Simulation summary

* hydroxylated m-HfO<sub>2</sub>(-111) with terminal and bridging OH coverages of 2.3 and 2.3 nm⁻², surface O atom (bonded to H and Hf, and to Ga of the adsorbate; 0.1 Å above the adsorbate-free surface's top heavy atom) beside the adsorbed product of the step O-H* + GaEt3 → O-GaEt2* + C2H6, coverage 0.76 per nm²: HSE06 ΔSCF on r2SCAN+rVV10 geometries (remark: its lab check passed, but had no case like this; the product may have lower forms) core-level O 1s binding energy (from the vacuum level of the adsorbate-free surface, calibrated to one measured line) 536.77 eV, core-level O 1s binding-energy shift (relative to the substrate's own line) 1.57 eV